- ZnMgS<sub>2</sub> (space group Pna2<sub>1</sub>), +1% (001) biaxial strain: HSE calculated minimum direct band gap 3.916 eV